compound  symmetry  case  functional  remark  result
Zn6Au8Pd (0001) surface  R-3  d_slab = 10.6 Å  r2SCAN  -  avg. NN distance r_NN 2.532 Å; film thickness measured between the outermost atomic centers 8.399 Å; minimum interatomic distance 2.467 Å
Bi2Au7AgIn4Sb2  Cm  -  PET-OMAD-S (machine-learned potential)  doubtful: the cell and its end members may not have kept one structure  formation energy referenced to the Amm2 phases of In2Au4BiSb and In2Ag4BiSb 0.722 meV atom⁻¹